Simulation summary

compound  symmetry  case  theory  enthalpy of formation [eV per atom]  experimental value
NaAg2TcBr8  P2/m  -  r2SCAN+rVV10  -0.7  -
Al0.633B0.367N  P63mc  chemically disordered alloy  DFT (r2SCAN)  -1.3  -
Bi3RuO7  C2221  -  DFT (r2SCAN)  -1.2  -
Ge0.5Sn0.5S  Pnma  chemically disordered alloy  r2SCAN+rVV10  -0.4  -
BaV2O6  C222  -  DFT (r2SCAN)  -2.8  formation enthalpy = -2282 kJ/mol (298 K)
In0.5Sc0.5TaO4  P2/c  chemically disordered alloy  DFT (r2SCAN)  -3.1  -
CuAl0.75B0.25Se2  I-42d  chemically disordered alloy  DFT (r2SCAN)  -0.6  -
TlTaOBr2Cl2  C2  -  r2SCAN+rVV10  -1.7  -
Ba3IrO7  P4/mbm  -  DFT (r2SCAN)  -2.0  -
V1.5Rh0.5O3  C2/c  random alloy  r2SCAN+U  -2.1  -
CaB2C2  I4/mcm  -  DFT (r2SCAN)  -0.4  -
BS  P-3m1  -  r2SCAN+rVV10  -0.5  -
ZnVAlO4  I41/amd  chemically disordered alloy  r2SCAN+U  -2.6  -
TaNbCSe2  P3m1  -  r2SCAN+rVV10  -0.9  -
Sc0.631In0.369N  Fm-3m  chemically disordered alloy  DFT (r2SCAN)  -1.3  -
Zn0.5Mg0.5TiO3  R-3  chemically disordered alloy  DFT (r2SCAN)  -2.9  -